First-principles data

Q: What does DFT (r2SCAN) give for CaZn4Ge2 (P2/m)?
A: The distance between the nearest zinc and germanium atoms is 2.53 Å and the distance between the nearest calcium and germanium atoms is 3.16 Å.

Task: estimate the DFT (r2SCAN) result for LaRuGa2 (Pnma).
Answer: distance between the nearest ruthenium and gallium atoms 2.56 Å and distance between the nearest lanthanum and ruthenium atoms 2.82 Å

Q: What does DFT (r2SCAN) give for Ti4GeBi2 (I4/mcm)?
A: The electronic density of states at the Fermi level N(E_F) is 0.89 per eV per atom.

Q: What does DFT (r2SCAN) give for Pt4Cu3 (C2/m)?
A: The ρ × λ (worst axis) is 16.5 ×10⁻¹⁶ Ω m².